With PBEsol on r2SCAN geometries, we obtain for P on Ta's site in amorphous Ta4N (mean over sites) (remark: not checked against measurements; a learned potential made the glass) an E_f of the substitutional defect relative to bulk P and bulk Ta of -1.01 eV.
With ωB97M-V/C-PCM//B3LYP-D4, we obtain for the aqueous oxidation of the Ge-H bond of Ge(GeH3)(SiH3)2-H (a cluster model of SiGe) by HO2⁻ (3 further explicit waters, etchant at 1 mol/L, one-step oxidation) (remark: this method missed its lab check; probably too high, as this functional overestimates saddles with a long O-O bond; ωB97M-V's barriers for Ge and SiGe are far above those from measured etch rates) a maximum Gibbs energy rise from the reactants or any minimum to a later transition state at 25 °C of 139.4 kJ mol⁻¹ and a log10 k (Eyring, per bond, k in s⁻¹, 25 °C, 1 M etchant) of -11.6.
With BEEF-vdW on rev-vdW-DF2 geometries, we obtain for an ordered monolayer of the carboxylic acid C19H38O2 (R-COOH → RCOO* + H*, R = octadecyl, H* on a surface anion) on bare tetragonal SrTiO3(001), SrO-ended (remark: this kind of calculation missed its lab check) a surface coverage giving the lowest energy per molecule, out of 3.3 and 4.95 of 3.30 molecules/nm².
Calculations on isolated Ir(ads) at step B (triangular microfacet) of Pt(111) with PBEsol (remark: the same calculation in r2SCAN+rVV10 missed its lab check on metal adatoms; functionals disagree on its spin) yield an E_ads at the step foot (vs. free atom, negative = bound) of -6.657 eV.
With binary-encounter-Bethe (BEB) theory on Hartree-Fock orbitals with an ωB97M-V threshold, we obtain for gaseous Fe(C2Me2)(CO)4 (name: (2-butyne)tetracarbonyliron) (remark: not checked against measurements; its ionization threshold is unsure) an electron-impact total ionization cross section (TICS) at 8 eV of 0.0406 Å², an electron-impact total ionization cross section (TICS) at 10 eV of 0.377 Å², an electron-impact total ionization cross section (TICS) at 12 eV of 1.02 Å², an electron-impact total ionization cross section (TICS) at 15 eV of 2.10 Å², an electron-impact total ionization cross section (TICS) at 20 eV of 5.38 Å² and an electron-impact total ionization cross section (TICS) at 30 eV of 12.3 Å².
With PBEsol + Kubo-Greenwood, we obtain for Ru₃₀Si₄₅O₂₅ in the amorphous state (quenched from the melt, no thermal motion) (remark: the same calculation in r2SCAN missed its lab check on glasses; the true value may be far higher, owing to localization; glasses richer in Si come out far too low; its elements have begun to separate, so it may depend on the cell's size; a learned potential made the glass) an electrical resistivity in the T → 0 limit of 747 μΩ-cm.
Calculations on a V_N–S complex near the SiO₂/polar GaN interface (depth 1.3 Å in the GaN, Ga-polar (0001) face against SiO₂, interface 1) with HSE06 (remark: one site in one model; this method missed its lab check) yield a (0/-1) charge transition level above the VBM of GaN of 3.19 eV.
With PBEsol on HSE06 geometries, we obtain for substitutional Ca on the Al site paired with substitutional Cl on the O site in α-Al₂O₃ (charge +2, spin 1, about C1 symmetry, nucleus: O with 3 Al at 1.85 to 1.93 Å, 1 Ca at 2.09 Å and 1 O at 2.11 Å, 2.11 Å from the atom with the most spin) an isotropic part of the ¹⁷O hyperfine tensor of -27.6 MHz, an electron–nuclear dipolar coupling constant T for ¹⁷O (A∥ = A_iso + 2T) of -26.9 MHz, a ¹⁷O C_Q of -4.27 MHz and a site spin magnetisation (Voronoi-cell integration) of 0.331 electrons.
Calculations on a wurtzite Al₀.₈₆Sc₀.₁₄N(0001) film sandwiched between V-terminated VN(111) electrodes under short-circuit conditions (8 cation layers thick, ordered alloy with minority cations in zigzag chains, rock-salt VN strained to match the film, abrupt interfaces, single domain) with RPBE on r2SCAN+rVV10 geometries (remark: the same calculation in r2SCAN+rVV10 missed its lab check; includes any change in the interface's bonding) yield a Φ_n(P away from electrode) − Φ_n(P toward electrode) of -0.88 eV.
With r2SCAN+rVV10, we obtain for the band of the bend of SiH bonded to three Si (4 modes per cell) at the reacting site after the step PH3(g) → PH2* + H* (at two bonded surface atoms (bare Ge and bare Ge)) on Si(110) covered with hydrogen except at the reacting site (lateral cell size 1.3 nm²) (remark: the product may have lower forms) an intensity-weighted mean harmonic frequency of 633 1/cm and a harmonic band position after H → D exchange of 472 1/cm.
With r2SCAN+rVV10//rev-vdW-DF2, we obtain for the reaction AlH3(N(CH3)3)* → AlH2(N(CH3)3)* + H* on Al-terminated Al3Ti(110) precovered with 15.0 F per nm² (1.4 nm² cell) (remark: the same calculation in rev-vdW-DF2 missed its lab check on clean surfaces' barriers; the layer has a lower arrangement that the search missed; the barrier may be far too high, as the path may not begin at the reactant's lowest pose; the surface itself rearranges; counts from the reactant's rearranged layer; the top may be too high, as its layer is in a higher form than the reactant's; may include a further rebuilding of the surface; any barrier to entering the layer is left out) a transition-state energy referenced to the vapor-phase reactant of 0.24 eV.
With r2SCAN, we obtain for Y on Ti's site in anatase TiO2 [I41/amd] (net spin 2 μB at charge +1 and 1 μB at charge 0) (remark: the same atoms are lower as another defect; the carrier changes its orbital on the way; from an extrapolated curve; such barriers missed their lab check, and real ones can be far lower) a classical barrier for electron capture at charge state +1 (configuration-coordinate diagram) of 0.30 eV and a non-radiative electron-capture barrier by Marcus theory, starting from charge state +1 of 0.43 eV.